First-principles data

* orthorhombic SnMnCs₂Te₄ (Fddd), +2.4% [010] uniaxial strain: DFT (PBE) directionally averaged hole effective mass (harmonic mean) 0.363 mₑ, maximum local spin moment 4.187 Bohr magnetons, total energy per atom referenced to zero strain 0.634 meV per atom, σ (uniaxial, tension positive) 0.210 GPa